compound, symmetry, method, bulk modulus K [GPa], experiment
Sc₂VRu₃, P6₃/mmc, r2SCAN, 180, -
Zn2NiTi3O9, P-3, r2SCAN, 197, -
CaB₄, P4/mbm, r2SCAN, 149, -
Rb₂Sn₅As₆, I4̄3m, r2SCAN+rVV10, 27, -
NaMgMn₂GeAs, P4mm, r2SCAN, 54, -
Cu₆ThO₈, Fm3̄m, r2SCAN+U, 135, -
TlPb, P63/mmc, LDA, 48, -
SeO₂, P2₁2₁2₁, r2SCAN+rVV10, 23, -
GdYH2O2, P-4m2, r2SCAN, 130, -
MgVSiO₄, Imma, r2SCAN+U, 197, -
In2TeSe2, I41md, r2SCAN+rVV10, 18, -
Tl₂ZnSnTe₄, I4̄2m, r2SCAN+rVV10, 28, -
LiSrO, P4/nmm, PBEsol, 46, -
PbBi2S4, R-3m, r2SCAN+rVV10, 39, "PbBi2S4 (galenobismutite, Pnma): bulk modulus 43.9 GPa (single crystal, single-crystal X-ray diffraction)"
CaGe₂O₅, Pbam, r2SCAN, 167, -
Ge₄S₅, P3̄m1, r2SCAN+rVV10, 33, -
Mg₃TaO₂N₂, P4/mmm, r2SCAN, 217, -
ErGa, Cmcm, r2SCAN+rVV10, 79, -
Ge2SbAs3, Pmc21, r2SCAN+rVV10, 28, -
HgBe₂Te₃, Fdd2, r2SCAN, 52, -
CaIn2As2Se2S2, R-3m, r2SCAN+rVV10, 35, -
BeInAlSiAs4, I-4, r2SCAN+rVV10, 76, -
InGa₄AlN₆, Pmm2, r2SCAN, 186, -
Y₂O₂(O₂), C2/m, r2SCAN, 149, -
Zn₆Sn₃P₈, P4̄m2, r2SCAN, 75, -
Tl₅SrTiNbSe₈, P2₁2₁2, r2SCAN+rVV10, 28, -
TaOBr₃, P2₁/m, r2SCAN+rVV10, 27, -
awaruite (FeNi₃), -, r2SCAN, 211, -
La₂Cu₂O₅, Pbam, r2SCAN+U, 146, -
Fe₃Co₂NiSi₂, Amm2, r2SCAN, 189, -
Hf₂Ir₅Be₂In, P4/mbm, r2SCAN, 238, -
Ni3CdZn2Al12, P4/mmm, PBEsol, 92, -